compound	space group	case	functional	result
scheelite LuNbO$_4$	I4$_1$/a, #88	point defect Lu$_{\mathrm{i}}$	r2SCAN with HSE06 band edges	300 K emission peak width (FWHM) for capture of a VBM hole by the +2 charge state 0.64 eV
Sr4AlNbO8	P21/c	Al vacancy	DFT-HSE06	(+1/−1) charge transition level above the VBM 1.76 eV; (+1/−1) charge transition level below the CBM 2.85 eV; (−1/−3) charge transition level above the VBM 2.07 eV; (−1/−3) charge transition level below the CBM 2.53 eV
B$_2$BeNa$_2$O$_5$	C2/c, #15	point defect V$_{\mathrm{B}}$, growth conditions giving the lowest defect formation energy	r2SCAN with HSE06 band edges	energy of defect formation with the Fermi level at the gap centre 3.72 eV
wurtzite BeO	P6$_3$mc, #186	diffusion of interstitial tantalum, doubly positive, unpaired electrons: 1	DFT-HSE06	migration energy for two-dimensional diffusion in the (0 0 1) plane 1.75 eV
HfZrO4	Pc	Al on Hf's site next to Sr on Hf's site, an ordered alloy	DFT-HSE06	binding energy of the complex for Al$_{\mathrm{Hf}}^{-1}$ + Sr$_{\mathrm{Hf}}^{-2}$ ⇌ (Al$_{\mathrm{Hf}}$–Sr$_{\mathrm{Hf}}$)$^{-3}$ (positive if bound) 0.12 eV
tetragonal Heusler FeRh$_2$Sb	-	(001) surface, half a plane of FeSb termination above 2 Rh	DFT-r2SCAN	directionally averaged tensile surface stress -0.6 N/m
w-BN	-	point defect O$_{\mathrm{N}}$, growth conditions giving the lowest defect formation energy	r2SCAN with HSE06 band edges	energy of defect formation with the Fermi level at the gap centre 1.91 eV
ILi$_2$O$_6$Sc	R3, #146	point defect H$_{\mathrm{i}}$	DD-RSH-CAM	(+1/−1) charge transition level above the VBM 4.62 eV; (+1/−1) charge transition level below the CBM 1.90 eV